Simulation summary

Calculations on gaseous TaFCl4 (name: tetrachlorofluorotantalum) with B2GP-PLYP-D3(BJ)//ωB97X-D3(BJ) (remark: not checked against measurements) yield a VIE of 11.47 eV, an adiabatic IP of 10.46 eV, a vertical electron affinity of 1.75 eV, an EA (adiabatic) of 2.39 eV and an anion VDE of 2.71 eV.
With r2SCAN-D4//ωB97X-D3(BJ), we obtain for gaseous Ni(OH) (name: hydroxonickel) (remark: not checked against measurements) a VIE of 8.40 eV, an adiabatic IP of 8.31 eV and a vertical electron affinity of 1.15 eV.